Relaxed structures from a DFT study of a regular O atom near the interface of amorphous Al2O3 on SnO(001)

They can include metastable forms and reference structures, such as a clean host or a free molecule. Learned potentials proposed many of the starting structures, and made any amorphous part.

A reaction's end (Al50HO123Sn48, charge +1), relaxed in r2SCAN+rVV10:
222
Lattice="10.7281 0 0 0 10.7281 0 0 0 28.4067" pbc="T T T"
Sn 7.101 1.995 1.676
Sn 1.756 2.083 1.735
Sn 4.524 4.67 1.659
Sn 9.934 4.769 1.669
Sn 7.152 7.415 1.677
Sn 9.705 10.17 1.734
Sn 4.315 10.046 1.888
Sn 1.801 7.529 1.967
O 8.548 3.396 2.712
O 5.893 5.987 2.818
O 3.201 6.117 2.772
O 8.581 6.084 2.813
O 5.68 0.626 2.856
O 0.322 0.795 2.865
O 5.861 3.305 2.898
O 3.184 3.408 2.903
O 0.489 3.478 2.944
O 0.546 6.173 2.916
O 5.717 8.667 2.859
O 0.352 8.849 2.907
O 8.405 8.769 2.911
O 2.988 0.725 2.972
O 8.351 0.731 2.958
O 3.033 8.753 3.172
Sn 9.773 2.119 4.019
Sn 1.86 4.744 4.047
Sn 7.232 4.688 3.955
Sn 9.776 7.441 4.045
Sn 4.455 2.048 4.061
Sn 4.532 7.307 4.067
Sn 7.058 10.072 4.056
Sn 1.629 10.197 4.142
Sn 1.778 1.988 6.547
Sn 7.137 1.952 6.532
Sn 4.562 4.622 6.538
Sn 9.927 4.667 6.529
Sn 7.18 7.322 6.537
Sn 1.817 7.35 6.54
Sn 4.389 9.986 6.544
Sn 9.75 10.026 6.543
O 5.726 0.589 7.639
O 0.365 0.651 7.641
O 8.563 3.305 7.61
O 3.227 5.981 7.631
O 5.76 8.636 7.642
O 0.391 8.694 7.637
O 3.04 0.614 7.697
O 8.404 0.626 7.726
O 0.508 3.333 7.734
O 3.197 3.295 7.661
O 5.878 3.272 7.741
O 0.554 6.012 7.705
O 5.916 5.952 7.694
O 8.592 5.994 7.651
O 8.445 8.669 7.731
O 3.085 8.658 7.767
Sn 4.464 1.933 8.835
Sn 9.821 1.972 8.819
Sn 7.251 4.627 8.821
Sn 1.883 4.656 8.828
Sn 4.503 7.296 8.831
Sn 9.865 7.332 8.829
Sn 1.71 10.014 8.833
Sn 7.071 9.994 8.835
Sn 1.804 1.828 11.282
Sn 4.655 4.541 11.304
Sn 9.967 4.492 11.257
Sn 1.928 7.251 11.309
Sn 7.15 7.265 11.318
Sn 9.739 9.966 11.305
Sn 7.136 1.866 11.356
Sn 4.387 9.908 11.396
O 3.271 3.166 12.33
O 8.659 5.892 12.348
O 0.338 0.543 12.383
O 8.607 3.206 12.403
O 0.628 5.889 12.434
O 3.306 5.875 12.398
O 0.391 8.57 12.37
O 3.015 0.516 12.544
O 5.708 0.534 12.492
O 8.376 0.505 12.525
O 0.565 3.197 12.475
O 5.991 5.888 12.499
O 5.781 8.586 12.485
O 5.922 3.216 12.592
O 8.465 8.546 12.59
O 3.086 8.553 12.64
Sn 9.908 7.2 13.366
Sn 1.985 4.483 13.525
Sn 9.864 1.89 13.641
Sn 7.306 4.55 13.645
Sn 4.454 1.885 13.678
Sn 4.529 7.194 13.711
Sn 1.683 9.938 13.678
Sn 7.069 9.93 13.679
O 10.496 4.546 15.598
Al 10.415 6.507 15.869
O 1.522 6.24 16.046
O 3.095 8.785 16.393
Al 1.386 4.511 16.51
O 0.117 8.178 16.651
O 8.952 6.037 16.898
Al 1.895 7.7 16.933
O 2.61 3.478 17.039
Al 9.538 4.361 17.073
O 8.891 0.027 17.284
O 0.57 1.603 17.288
O 8.638 2.948 17.551
O 5.815 4.016 17.639
Al 9.873 9.273 17.61
Al 3.872 9.771 17.561
Al 2.194 1.99 17.795
O 3.396 0.687 17.883
Al 9.702 1.503 17.852
O 8.314 8.518 17.945
O 0.29 4.679 18.036
O 5.653 9.385 17.957
Al 7.335 10.193 18.151
Al 6.965 2.952 18.342
Al 8.361 6.824 18.359
O 4.369 6.665 18.462
O 1.731 7.078 18.635
O 6.706 1.21 18.674
O 6.761 6.61 18.899
Al 5.538 7.879 18.946
Al 5.737 5.117 18.987
O 3.048 9.294 19.081
O 10.707 9.412 19.188
Al 0.491 5.892 19.339
O 9.586 1.219 19.577
O 9.455 6.165 19.573
O 2.195 1.923 19.665
Al 3.228 6.14 19.66
Al 3.013 0.258 19.792
O 7.083 4.05 19.78
Al 1.566 8.562 19.902
O 7.676 10.093 19.945
O 1.878 5.003 20.202
Al 6.425 0.755 20.439
O 4.561 5.119 20.405
Al 9.53 10.062 20.422
O 4.559 0.555 20.635
O 5.677 8.368 20.681
Al 2.092 3.285 20.793
O 0.536 7.264 20.762
Al 9.984 2.008 21.047
O 2.99 7.324 21.019
O 1.879 9.978 21.072
Al 9.417 6.668 21.344
O 8.936 8.453 21.294
O 6.242 2.268 21.411
Al 7.247 3.858 21.544
Al 7.22 8.975 21.505
O 0.574 3.029 21.601
O 10.056 0.384 21.812
O 3.558 3.143 21.794
O 8.848 3.122 21.816
Al 4.618 1.764 21.945
O 7.869 5.777 21.883
Al 4.455 7.89 21.885
Al 1.492 6.392 22.029
O 6.849 10.648 22.085
Al 4.343 4.817 22.192
O 10.582 5.567 22.343
O 4.983 6.463 22.717
Al 2.092 9.456 22.721
Al 10.106 3.884 22.903
O 2.628 5.262 22.891
O 3.85 9.181 22.946
O 6.015 4.292 22.994
Al 6.728 6.31 23.124
O 6.9 8.204 23.077
O 1.493 7.814 23.214
Al 10.508 0.543 23.514
O 4.372 1.042 23.542
Al 7.397 0.569 23.587
O 10.5 2.255 23.939
O 1.363 10.571 23.855
O 7.298 2.224 24.105
O 8.961 10.646 24.119
O 9.119 4.361 24.333
Al 4.665 9.955 24.324
Al 5.876 3.31 24.642
O 4.003 3.633 24.635
Al 2.668 4.777 24.607
O 7.14 6.589 24.84
O 6.413 10.363 24.799
Al 1.449 7.327 24.883
Al 6.914 8.404 24.874
Al 3.738 1.813 25.072
O 1.079 4.282 25.196
O 5.122 8.372 25.243
Al 8.394 2.934 25.41
O 2.891 6.393 25.402
O 10.644 6.696 25.445
Al 0.497 2.531 25.566
O 3.584 10.551 25.62
O 2.103 1.817 25.709
Al 10.082 4.983 25.69
Al 1.713 0.016 25.835
O 1.405 8.852 25.792
O 5.294 1.99 25.866
O 6.984 3.97 25.882
Al 9.085 10.565 25.906
O 10.706 0.492 26.011
O 8.438 8.822 26.005
Al 7.046 5.649 26.33
Al 4.333 7.156 26.278
H 0.513 8.812 26.253
Al 6.329 0.706 26.401
O 8.029 1.159 26.406
O 9.859 3.283 26.445
Al 9.502 7.488 26.64
O 8.752 5.91 26.862
O 5.535 6.16 26.982
O 3.444 8.186 27.428
Al 3.92 9.948 27.373
O 5.558 10.447 27.559
O 10.697 8.252 27.661
O 2.154 10.339 27.681
Al 1.709 8.609 27.864

A reaction's end (Al50HO123Sn48, charge +1), relaxed in r2SCAN+rVV10:
222
Lattice="10.7281 0 0 0 10.7281 0 0 0 28.4067" pbc="T T T"
H 10.139 8.744 0.053
Sn 4.531 4.675 1.644
Sn 7.093 1.993 1.697
Sn 1.748 2.06 1.736
Sn 9.928 4.742 1.679
Sn 7.169 7.423 1.708
Sn 1.811 7.514 1.901
Sn 4.329 10.061 1.884
Sn 9.69 10.15 1.879
O 8.54 3.376 2.748
O 5.903 6.002 2.814
O 3.213 6.11 2.753
O 8.593 6.069 2.827
O 5.68 0.645 2.888
O 0.303 0.763 2.893
O 5.853 3.321 2.904
O 3.177 3.403 2.876
O 0.559 6.145 2.893
O 5.729 8.685 2.88
O 0.363 8.812 2.944
O 2.979 0.72 2.983
O 8.351 0.702 2.974
O 0.482 3.449 2.963
O 8.413 8.752 3.004
O 3.038 8.741 3.135
Sn 1.869 4.743 4.03
Sn 7.223 4.691 3.969
Sn 4.44 2.062 4.066
Sn 9.781 2.125 4.055
Sn 4.519 7.306 4.056
Sn 9.811 7.388 4.078
Sn 7.029 10.063 4.105
Sn 1.663 10.154 4.158
Sn 7.129 1.951 6.541
Sn 4.558 4.623 6.542
Sn 9.924 4.654 6.539
Sn 1.816 7.342 6.548
Sn 7.179 7.321 6.546
Sn 1.768 1.977 6.554
Sn 4.383 9.985 6.555
Sn 9.746 10.011 6.555
O 0.357 0.636 7.648
O 5.718 0.593 7.646
O 8.556 3.297 7.622
O 3.226 5.979 7.639
O 5.757 8.639 7.648
O 0.389 8.679 7.647
O 3.032 0.61 7.706
O 8.397 0.617 7.726
O 0.501 3.318 7.745
O 3.19 3.292 7.658
O 5.871 3.276 7.746
O 0.552 5.997 7.706
O 5.915 5.956 7.699
O 8.59 5.985 7.653
O 8.442 8.661 7.747
O 3.083 8.655 7.771
Sn 4.456 1.935 8.841
Sn 9.813 1.96 8.829
Sn 1.88 4.647 8.834
Sn 7.245 4.625 8.828
Sn 4.501 7.296 8.838
Sn 9.863 7.32 8.838
Sn 1.705 10.006 8.843
Sn 7.065 9.992 8.844
Sn 1.796 1.824 11.286
Sn 4.651 4.542 11.308
Sn 9.961 4.487 11.26
Sn 1.923 7.25 11.311
Sn 7.144 7.264 11.323
Sn 9.732 9.961 11.309
Sn 7.128 1.865 11.361
Sn 4.379 9.907 11.403
O 3.266 3.164 12.328
O 8.655 5.889 12.347
O 0.33 0.539 12.384
O 8.6 3.203 12.405
O 0.623 5.884 12.43
O 3.302 5.875 12.4
O 0.386 8.565 12.37
O 3.008 0.515 12.549
O 5.7 0.535 12.496
O 8.368 0.502 12.525
O 0.559 3.193 12.477
O 5.987 5.888 12.502
O 5.775 8.587 12.488
O 5.916 3.217 12.595
O 8.459 8.543 12.594
O 3.079 8.552 12.644
Sn 9.903 7.196 13.367
Sn 1.979 4.481 13.526
Sn 9.858 1.887 13.645
Sn 7.301 4.549 13.649
Sn 4.446 1.887 13.682
Sn 4.523 7.193 13.717
Sn 1.675 9.935 13.683
Sn 7.063 9.929 13.684
O 10.499 4.55 15.591
Al 10.419 6.509 15.867
O 1.526 6.241 16.043
O 3.098 8.786 16.382
Al 1.387 4.513 16.51
O 0.122 8.181 16.64
O 8.955 6.041 16.891
Al 1.899 7.702 16.93
O 2.612 3.475 17.024
Al 9.539 4.365 17.066
O 8.892 0.028 17.266
O 0.571 1.605 17.272
O 8.636 2.951 17.531
O 5.813 4.021 17.632
Al 9.877 9.276 17.6
Al 3.874 9.773 17.552
Al 9.7 1.506 17.832
Al 2.195 1.989 17.784
O 3.398 0.689 17.869
O 8.318 8.521 17.934
O 5.656 9.386 17.943
O 0.289 4.681 18.029
Al 7.337 10.195 18.137
Al 6.966 2.956 18.33
Al 8.364 6.828 18.353
O 4.367 6.666 18.456
O 1.73 7.084 18.631
O 6.706 1.214 18.659
O 6.763 6.614 18.888
Al 5.538 7.882 18.935
Al 5.741 5.121 18.983
O 3.051 9.297 19.072
O 10.712 9.416 19.176
Al 0.498 5.892 19.338
O 9.579 1.229 19.556
O 9.461 6.17 19.564
O 2.196 1.922 19.653
Al 3.234 6.142 19.662
Al 3.014 0.259 19.785
O 7.091 4.053 19.768
Al 1.572 8.562 19.899
O 7.678 10.097 19.928
O 1.889 4.999 20.18
Al 6.425 0.763 20.425
O 4.571 5.126 20.404
Al 9.533 10.065 20.406
O 4.561 0.562 20.624
O 5.677 8.374 20.667
Al 2.096 3.287 20.78
O 0.541 7.265 20.763
Al 9.983 2.02 21.022
O 2.992 7.33 21.015
O 1.885 9.979 21.066
Al 9.422 6.672 21.335
O 8.939 8.458 21.28
O 6.243 2.275 21.4
Al 7.249 3.864 21.535
Al 7.222 8.983 21.485
O 0.574 3.036 21.579
O 10.068 0.393 21.782
O 3.559 3.148 21.783
O 8.849 3.125 21.808
Al 4.619 1.77 21.937
O 7.871 5.782 21.87
Al 4.46 7.897 21.878
Al 1.489 6.404 22.049
O 6.855 10.657 22.067
Al 4.34 4.822 22.194
O 10.582 5.569 22.336
O 4.985 6.47 22.712
Al 2.095 9.452 22.716
Al 10.114 3.882 22.895
O 2.628 5.266 22.892
O 3.855 9.189 22.936
O 6.018 4.302 22.987
Al 6.73 6.316 23.109
O 6.898 8.213 23.053
O 1.495 7.821 23.222
Al 10.519 0.556 23.479
O 4.379 1.048 23.533
Al 7.397 0.588 23.566
O 10.514 2.261 23.923
O 1.35 10.553 23.851
O 7.299 2.239 24.095
O 8.969 10.67 24.085
O 9.138 4.37 24.33
Al 4.666 9.964 24.316
Al 5.87 3.319 24.638
O 4.003 3.637 24.63
Al 2.669 4.79 24.615
O 7.165 6.612 24.821
Al 6.912 8.424 24.844
O 6.424 10.372 24.781
Al 1.486 7.41 24.92
Al 3.737 1.804 25.073
O 1.095 4.26 25.213
O 5.133 8.38 25.224
Al 8.397 2.951 25.397
O 2.911 6.401 25.412
O 10.707 6.68 25.467
Al 0.499 2.493 25.572
O 3.611 10.568 25.621
O 2.103 1.784 25.692
Al 10.124 4.963 25.687
Al 1.692 10.68 25.81
O 5.301 2 25.859
O 6.987 3.987 25.869
O 1.454 8.838 25.867
Al 9.102 10.593 25.862
O 10.705 0.531 26.015
O 8.461 8.849 25.962
Al 7.065 5.665 26.31
Al 4.35 7.173 26.276
Al 6.337 0.715 26.384
O 8.035 1.166 26.389
O 9.86 3.279 26.441
Al 9.508 7.497 26.496
O 8.771 5.935 26.828
O 5.566 6.188 26.978
Al 3.938 9.977 27.372
O 3.499 8.208 27.451
Al 1.719 8.645 27.641
O 5.58 10.468 27.562
O 2.174 10.368 27.701
O 10.589 8.198 27.773

A reaction's end (Al50HO123Sn48, charge +1), relaxed in r2SCAN+rVV10:
222
Lattice="10.7281 0 0 0 10.7281 0 0 0 28.4067" pbc="T T T"
Sn 9.933 4.758 1.647
Sn 7.086 2.003 1.666
Sn 1.744 2.075 1.727
Sn 4.519 4.668 1.655
Sn 7.147 7.415 1.651
Sn 9.691 10.156 1.695
Sn 1.803 7.505 1.908
Sn 4.291 10.054 1.899
O 8.54 3.393 2.7
O 5.656 0.635 2.846
O 0.303 0.777 2.84
O 5.897 5.997 2.804
O 3.205 6.101 2.774
O 8.584 6.081 2.782
O 5.698 8.679 2.828
O 8.33 0.728 2.934
O 5.853 3.314 2.9
O 3.175 3.395 2.889
O 0.482 3.46 2.931
O 0.549 6.154 2.89
O 0.342 8.832 2.854
O 8.393 8.765 2.89
O 2.969 0.714 2.974
O 3.023 8.747 3.14
Sn 7.234 4.695 3.941
Sn 9.759 2.105 3.999
Sn 1.851 4.739 4.032
Sn 4.524 7.309 4.048
Sn 9.78 7.434 4.009
Sn 7.051 10.07 4.034
Sn 4.444 2.051 4.058
Sn 1.6 10.17 4.114
Sn 7.126 1.948 6.522
Sn 1.767 1.974 6.535
Sn 4.557 4.617 6.528
Sn 9.921 4.656 6.516
Sn 1.812 7.338 6.529
Sn 7.175 7.318 6.524
Sn 4.377 9.98 6.534
Sn 9.737 10.015 6.531
O 0.351 0.637 7.632
O 5.713 0.587 7.628
O 3.189 3.286 7.645
O 8.555 3.299 7.601
O 3.224 5.972 7.626
O 8.589 5.987 7.639
O 5.751 8.634 7.629
O 0.381 8.68 7.62
O 3.026 0.604 7.693
O 8.39 0.62 7.716
O 0.5 3.319 7.724
O 5.87 3.27 7.734
O 0.55 5.999 7.696
O 5.912 5.951 7.685
O 8.436 8.662 7.727
O 3.076 8.649 7.757
Sn 4.453 1.928 8.824
Sn 9.81 1.962 8.808
Sn 1.877 4.644 8.816
Sn 7.246 4.623 8.81
Sn 4.497 7.292 8.82
Sn 9.859 7.323 8.817
Sn 1.697 10.002 8.822
Sn 7.059 9.989 8.825
Sn 1.796 1.819 11.278
Sn 4.649 4.533 11.301
Sn 9.961 4.486 11.255
Sn 1.921 7.24 11.304
Sn 7.146 7.259 11.315
Sn 9.73 9.958 11.3
Sn 7.128 1.861 11.352
Sn 4.379 9.9 11.39
O 3.264 3.156 12.328
O 8.655 5.887 12.348
O 0.329 0.533 12.381
O 8.6 3.2 12.4
O 0.623 5.881 12.436
O 3.301 5.864 12.398
O 0.385 8.56 12.363
O 3.007 0.506 12.541
O 5.7 0.527 12.488
O 8.367 0.5 12.521
O 0.559 3.189 12.474
O 5.986 5.882 12.496
O 5.775 8.581 12.48
O 5.914 3.209 12.592
O 3.079 8.543 12.634
O 8.459 8.541 12.59
Sn 9.903 7.195 13.365
Sn 1.979 4.474 13.523
Sn 9.855 1.881 13.637
Sn 7.299 4.544 13.643
Sn 4.446 1.876 13.674
Sn 4.524 7.187 13.706
Sn 1.675 9.927 13.671
Sn 7.061 9.924 13.676
O 10.498 4.55 15.606
Al 10.415 6.511 15.872
O 1.524 6.245 16.047
O 3.098 8.794 16.405
Al 1.391 4.517 16.511
O 0.118 8.18 16.66
O 8.954 6.042 16.906
Al 1.897 7.705 16.935
O 2.615 3.487 17.05
Al 9.544 4.366 17.084
O 8.896 0.034 17.297
O 0.577 1.61 17.301
O 8.645 2.954 17.567
O 5.825 4.026 17.646
Al 9.877 9.278 17.619
Al 3.876 9.778 17.572
Al 2.2 1.999 17.805
O 3.402 0.696 17.897
Al 9.708 1.508 17.865
O 0.297 4.687 18.042
O 8.317 8.525 17.956
O 5.658 9.393 17.97
Al 7.34 10.2 18.164
Al 6.971 2.959 18.353
Al 8.363 6.83 18.366
O 4.378 6.672 18.469
O 1.742 7.081 18.639
O 6.711 1.218 18.688
O 6.767 6.618 18.917
Al 5.742 5.125 18.995
Al 5.544 7.888 18.959
O 3.052 9.304 19.094
O 10.713 9.418 19.196
Al 0.493 5.901 19.342
O 9.595 1.219 19.591
O 9.456 6.167 19.579
O 2.201 1.932 19.677
Al 3.233 6.149 19.662
Al 3.018 0.266 19.803
O 7.084 4.054 19.792
Al 1.572 8.569 19.911
O 7.68 10.1 19.958
O 1.878 5.017 20.223
O 4.559 5.12 20.407
Al 9.537 10.066 20.433
Al 6.429 0.761 20.453
O 4.563 0.56 20.651
O 5.678 8.38 20.694
Al 2.098 3.292 20.805
O 0.538 7.269 20.76
O 2.995 7.331 21.023
Al 9.993 2.009 21.06
O 1.883 9.982 21.088
Al 9.42 6.671 21.35
O 8.941 8.457 21.303
O 6.246 2.273 21.427
Al 7.224 8.981 21.518
O 0.581 3.033 21.611
Al 7.254 3.863 21.555
O 10.066 0.385 21.827
O 3.563 3.147 21.808
O 8.853 3.123 21.824
O 7.874 5.78 21.892
Al 4.455 7.9 21.898
Al 4.623 1.768 21.961
Al 1.5 6.381 22.013
O 6.851 10.653 22.1
Al 4.35 4.823 22.195
O 10.586 5.569 22.343
O 4.987 6.468 22.717
Al 2.085 9.451 22.735
Al 10.11 3.89 22.909
O 2.635 5.265 22.9
O 6.021 4.301 23.005
O 3.844 9.182 22.974
Al 6.73 6.313 23.131
O 6.903 8.209 23.088
O 1.489 7.801 23.204
Al 10.511 0.544 23.532
Al 7.405 0.572 23.602
O 4.371 1.041 23.558
O 10.512 2.259 23.947
O 1.356 10.551 23.892
O 7.303 2.228 24.115
O 8.966 10.648 24.132
O 9.122 4.361 24.338
Al 4.678 9.972 24.337
O 4.015 3.629 24.645
Al 2.685 4.772 24.614
Al 5.889 3.318 24.656
O 7.133 6.589 24.847
O 6.42 10.367 24.815
Al 1.435 7.266 24.856
Al 6.918 8.405 24.887
Al 3.749 1.818 25.09
O 1.082 4.306 25.193
O 5.118 8.369 25.247
Al 8.403 2.931 25.424
O 2.911 6.378 25.416
O 10.629 6.714 25.414
Al 0.505 2.565 25.567
O 2.107 1.837 25.719
Al 10.066 5.004 25.698
H 2.659 8.867 25.66
O 3.595 10.555 25.653
O 1.69 8.776 25.762
Al 1.689 0.055 25.874
O 5.305 1.994 25.88
O 6.998 3.976 25.896
Al 9.094 10.555 25.922
O 10.702 0.499 26.023
O 8.436 8.827 26.012
Al 7.074 5.656 26.343
Al 4.364 7.145 26.31
Al 6.344 0.713 26.416
O 8.043 1.165 26.41
O 9.867 3.299 26.453
Al 9.551 7.527 26.635
O 8.779 5.936 26.852
O 5.568 6.161 27.015
O 3.48 8.208 27.443
Al 3.933 9.98 27.477
O 5.583 10.463 27.583
O 10.709 8.198 27.716
O 2.133 10.34 27.67
Al 1.665 8.605 27.763

A reaction's end (Al50HO123Sn48, charge +1), relaxed in r2SCAN+rVV10:
222
Lattice="10.7281 0 0 0 10.7281 0 0 0 28.4067" pbc="T T T"
Sn 7.176 2.005 1.694
Sn 4.556 4.605 1.73
Sn 10.001 4.758 1.688
Sn 7.222 7.395 1.662
Sn 1.839 2.016 1.808
Sn 9.873 10.194 1.783
Sn 1.9 7.401 1.874
Sn 4.402 9.983 1.914
O 8.596 3.418 2.749
O 5.952 5.962 2.81
O 8.632 6.11 2.815
O 8.536 8.808 2.822
O 5.788 0.594 2.855
O 8.472 0.748 2.937
O 5.912 3.277 2.947
O 3.269 5.973 2.905
O 5.834 8.637 2.894
O 0.489 8.803 2.856
O 3.098 0.617 3.025
O 0.439 0.755 3.004
O 3.23 3.295 2.98
O 0.537 3.437 2.955
O 0.6 6.12 2.956
O 3.147 8.639 3.158
Sn 7.29 4.696 3.971
Sn 9.882 7.436 4.008
Sn 7.176 10.052 4.028
Sn 4.544 1.971 4.104
Sn 9.845 2.121 4.06
Sn 1.908 4.688 4.102
Sn 4.605 7.258 4.093
Sn 1.755 10.069 4.168
Sn 7.205 1.938 6.54
Sn 4.607 4.576 6.548
Sn 9.973 4.658 6.537
Sn 1.88 7.299 6.55
Sn 7.245 7.306 6.538
Sn 9.837 10.014 6.545
Sn 1.848 1.935 6.554
Sn 4.476 9.942 6.553
O 5.811 0.559 7.649
O 8.613 3.306 7.632
O 0.47 8.662 7.64
O 0.45 0.62 7.681
O 3.127 0.554 7.71
O 8.487 0.625 7.733
O 3.246 3.236 7.683
O 0.559 3.302 7.715
O 3.275 5.921 7.659
O 5.961 5.923 7.687
O 0.599 5.983 7.733
O 8.637 5.992 7.678
O 5.841 8.607 7.676
O 8.526 8.671 7.725
O 5.928 3.243 7.758
O 3.162 8.602 7.764
Sn 4.532 1.89 8.844
Sn 9.888 1.96 8.823
Sn 1.928 4.608 8.836
Sn 7.296 4.613 8.827
Sn 4.566 7.253 8.835
Sn 9.925 7.323 8.834
Sn 1.791 9.968 8.839
Sn 7.156 9.979 8.838
Sn 1.865 1.815 11.282
Sn 7.19 1.857 11.349
Sn 4.683 4.511 11.319
Sn 10.005 4.485 11.253
Sn 1.973 7.217 11.301
Sn 7.178 7.242 11.302
Sn 9.801 9.971 11.274
Sn 4.448 9.88 11.387
O 8.682 5.89 12.344
O 0.442 8.561 12.342
O 0.404 0.535 12.378
O 3.31 3.139 12.377
O 8.652 3.205 12.408
O 3.331 5.838 12.426
O 0.655 5.879 12.445
O 3.086 0.486 12.539
O 5.777 0.508 12.487
O 8.445 0.507 12.516
O 0.611 3.19 12.466
O 6.014 5.867 12.502
O 5.83 8.561 12.496
O 8.512 8.554 12.539
O 5.966 3.189 12.6
O 3.135 8.522 12.623
Sn 9.939 7.21 13.333
Sn 2.007 4.465 13.543
Sn 9.915 1.877 13.63
Sn 7.345 4.538 13.642
Sn 4.514 1.845 13.681
Sn 4.569 7.174 13.71
Sn 1.732 9.915 13.654
Sn 7.137 9.914 13.661
O 10.469 4.6 15.582
Al 10.38 6.562 15.843
O 1.486 6.301 16.042
O 3.035 8.874 16.417
Al 1.347 4.574 16.511
O 0.065 8.233 16.646
O 8.895 6.095 16.849
Al 1.846 7.764 16.925
Al 9.483 4.419 17.034
O 2.568 3.594 17.15
O 8.845 0.107 17.279
O 0.511 1.725 17.298
O 8.574 3.015 17.528
O 5.747 4.083 17.572
Al 9.813 9.341 17.579
Al 3.792 9.872 17.583
O 3.304 0.783 17.946
Al 9.643 1.584 17.851
Al 2.116 2.097 17.86
O 8.243 8.592 17.891
O 5.575 9.462 17.947
O 0.211 4.755 18.024
Al 7.268 10.261 18.105
Al 6.888 3.015 18.284
Al 8.292 6.894 18.294
O 4.296 6.718 18.448
O 6.633 1.273 18.627
O 1.679 7.141 18.631
O 6.694 6.67 18.838
Al 5.65 5.182 18.92
Al 5.47 7.938 18.908
O 2.966 9.374 19.097
O 10.64 9.501 19.161
Al 0.43 5.969 19.314
O 9.405 6.297 19.526
O 9.55 1.302 19.585
Al 3.15 6.188 19.647
O 2.054 1.989 19.743
O 6.999 4.114 19.72
Al 2.919 0.328 19.825
Al 1.486 8.651 19.885
O 7.608 10.164 19.899
O 1.778 5.056 20.21
Al 6.35 0.797 20.392
O 4.483 5.145 20.354
Al 9.45 10.155 20.379
O 4.49 0.596 20.622
O 5.618 8.41 20.647
O 0.492 7.383 20.756
Al 2.014 3.362 20.874
O 2.94 7.37 21.022
Al 9.951 2.071 21.069
O 1.796 10.03 21.106
Al 9.37 6.809 21.282
O 8.877 8.56 21.26
O 6.184 2.304 21.353
Al 7.165 3.884 21.467
Al 7.149 9.018 21.47
O 8.803 3.232 21.728
O 9.953 0.451 21.814
O 0.517 3.078 21.789
O 3.52 3.173 21.788
O 7.861 5.833 21.827
Al 4.574 1.788 21.94
Al 4.416 7.925 21.871
Al 1.466 6.505 22.035
Al 4.306 4.844 22.142
O 6.776 10.674 22.053
O 10.526 5.735 22.274
Al 9.978 4.145 22.735
O 4.953 6.478 22.663
Al 2.038 9.445 22.737
O 2.6 5.307 22.823
O 6.001 4.312 22.932
O 3.8 9.204 22.94
O 6.85 8.215 23.031
Al 6.694 6.316 23.058
O 1.452 7.834 23.298
Al 10.375 0.453 23.506
O 4.302 1.052 23.52
Al 7.363 0.49 23.581
O 1.245 10.544 23.872
O 7.314 2.169 23.991
O 8.9 10.446 24.113
O 10.192 1.989 24.31
O 9.188 4.361 24.27
Al 4.624 9.948 24.333
Al 2.685 4.842 24.539
Al 5.914 3.272 24.58
O 3.978 3.642 24.587
O 7.107 6.539 24.765
Al 6.869 8.353 24.837
O 6.355 10.354 24.792
Al 1.42 7.419 25.035
Al 3.7 1.833 25.056
O 1.088 4.338 25.063
O 5.09 8.339 25.18
Al 8.541 2.805 25.26
O 2.883 6.403 25.397
Al 0.544 2.718 25.518
O 10.616 6.718 25.539
O 1.996 1.76 25.629
O 3.567 10.58 25.625
Al 10.02 5.027 25.701
Al 1.71 10.656 25.705
O 5.284 2.011 25.802
O 7.096 3.875 25.76
Al 8.984 10.404 25.911
O 8.279 8.724 26.01
O 1.527 8.838 25.963
Al 7.033 5.539 26.232
Al 4.372 7.085 26.189
O 8.033 1.101 26.328
Al 6.304 0.735 26.385
O 10.642 10.651 26.397
O 9.909 3.35 26.452
Al 9.397 7.456 26.689
O 8.685 5.855 26.816
O 5.489 5.974 26.835
Al 3.846 9.994 27.448
O 3.811 8.171 27.499
Al 0.695 9.404 27.51
O 5.482 10.553 27.56
O 2.133 10.417 27.75
O 10.294 8.195 27.954
H 3.188 7.817 28.166
